When CaCu<sub>3</sub>B<sub>2</sub> (space group P6/mmm) is calculated with r²SCAN, the ρ × λ parallel to the c axis is 7.750 10⁻¹⁶ Ω m².
When SrPtGa<sub>3</sub> (space group I4mm) is calculated with r²SCAN, the ρ × λ parallel to the c axis is 17.78 10⁻¹⁶ Ω m².
We ran r²SCAN on MoAl<sub>4</sub> (space group I4/m) and found that its ρ × λ parallel to the c axis is 24.76 10⁻¹⁶ Ω m².
When AgPt (space group P4/mmm) (1 + 1 superlattice) is calculated with MS2, the ρ × λ parallel to the c axis is 15.23 10⁻¹⁶ Ω m².
When AlB<sub>2</sub> (aluminum diboride) (space group P6/mmm) is calculated with optB86b-vdW, the ρ × λ parallel to the c axis is 6.793 10⁻¹⁶ Ω m².
We ran r²SCAN on BaPd2As2 (space group P4/mmm) and found that its ρ × λ parallel to the c axis is 34.16 10⁻¹⁶ Ω m².
When ZrSe (space group P6<sub>3</sub>/mmc) is calculated with OFR2, the ρ × λ parallel to the c axis is 22.88 10⁻¹⁶ Ω m².
When SrCa<sub>3</sub>Zn<sub>2</sub> (space group P4mm) is calculated with r²SCAN, the ρ × λ parallel to the c axis is 17.94 10⁻¹⁶ Ω m².